PBEsol gives the band of the antisymmetric C-H stretch of CH3 bonded to O (the lower in wavenumber of 2 such; one mode per cell) at the reacting site after the step O-H* + O-Hf(OMe)3* → (O)2Hf(OMe)2* + MeOH (earlier: Hf(OMe)4 monomer binds at O-H and loses OMe as MeOH) on amorphous SiO2 with 4.1 OH/nm² (1.5 nm² supercell) (remark: one small patch, and a learned potential made the glass; the product may have lower forms) a mean internuclear distance r of the bonds taking part in the stretch of 1.111 Å.
r2SCAN+rVV10 predicts that the band of the symmetric N-C stretch of CH3 bonded to N (2 modes per cell) at the reacting site after the step Si-H* + HfCp(NMe2)3 → Si-Hf(C5H5)(NMe2)2* + HNMe2 on H–Si(100)(2×1) with one Si–H bond per dimer atom (1.2 nm² supercell) (remark: the product may have lower forms) has a mean internuclear distance r of the bonds taking part in the stretch of 1.452 Å, a Cartesian spring constant between the bonded atoms along the internuclear axis of 19.6 eV/Å² and a contribution of the assigned motion to the band of 78 %.
PBEsol predicts that the band of the W-C stretch of CH bonded to two C and W (mixed with the skeletal bend at CH bonded to two C and three W; bend of CH bonded to two C and W; the higher in wavenumber of 2 such; one mode per cell) at the reacting site after the step RuCp2 → Ru(C5H5)* + C5H5* on pristine W(110) slab (1.1 nm² supercell) (remark: the product may have lower forms) has a mean internuclear distance r of the bonds taking part in the stretch of 2.132 Å.
rev-vdW-DF2 gives the band of the antisymmetric Ti-N stretch of NH bonded to three Ti (mixed with the Ti-N stretch of NH bonded to three Ti; 19 modes per cell) on TiN(111) terminated by a full monolayer of NH on the next-layer N sites (0.9 nm² supercell) (remark: an idealized termination) a mean internuclear distance r of the bonds taking part in the stretch of 2.037 Å.
r2SCAN+rVV10 gives the band of the Mo-P stretch of P bonded to three In and Mo (mixed with the motion of the slab's own bonds; one mode per cell) at the reacting site after the step MoO2Cl2 → MoO2Cl* + Cl* on bare (110) surface of InP (1.5 nm² supercell) (remark: the product may have lower forms) a mean internuclear distance r of the bonds taking part in the stretch of 2.350 Å, a Cartesian spring constant between the bonded atoms along the internuclear axis of 10.6 eV/Å² and a contribution of the assigned motion to the band of 69 %.
PBEsol gives the band of the Al-O stretch of O bonded to Al, Ga and In (mixed with the Ga-O stretch of O bonded to Al, Ga and In; the higher in wavenumber of 2 such; one mode per cell) at the reacting site after the step O-H* + O-AlMe2* → (O)2AlMe* + CH4 (earlier: AlMe3 monomer binds at O-H and loses Me as CH4) on amorphous InGaZnO4 with 6.9 OH/nm² (1.2 nm² supercell) (remark: one small patch, and a learned potential made the glass; another conformer than in r2SCAN+rVV10; the product may have lower forms) a mean internuclear distance r of the bonds taking part in the stretch of 1.813 Å.
PBEsol predicts that the band of the O-H stretch of weakly hydrogen-bonded OH bonded to two Al (the higher in wavenumber of 2 such; one mode per cell) at the reacting site before the step O-SiMe3* + ZnEt2 → O-ZnEt* + SiMe3Et (earlier: SiMe3(NMe2) binds at O-H and loses NMe2 as HNMe2) on hydroxyl-terminated α-Al2O3(0001) (15.3 μ-OH/nm²) (1.4 nm² supercell) has a mean internuclear distance r of the bonds taking part in the stretch of 0.967 Å.
PBEsol predicts that the band of the symmetric N-H stretch of NH2 bonded to Si (one mode per cell) at the reacting site after the step N-H* + Hf(NMe2)4 → N-Hf(NMe2)3* + HNMe2 on β-Si3N4(10-10) with NH2 and NH coverages of 4.5 and 4.5 nm⁻² (1.3 nm² supercell) (remark: the product may have lower forms) has a mean internuclear distance r of the bonds taking part in the stretch of 1.021 Å.